First-principles data

formula & space group & system & functional & result \\
\hline
TiNb2Mo3 & P4/mmm & (110) surface, 9.0 Å film & BEEF-vdW & work function Φ 4.6 eV \\
ordered Nb₃Mo₀.₇₅W₀.₂₅ & I4/mmm & - & r2SCAN & mass per unit volume 9.525 g/cm^3; average nearest-neighbor distance ⟨dNN⟩ 2.818 angstrom; lattice parameter a 9.220 angstrom; unit-cell parameter c 6.507 angstrom; average bond length from Mo to its 8 closest atoms 2.820 angstrom; average bond length from W to its 8 closest atoms 2.826 angstrom \\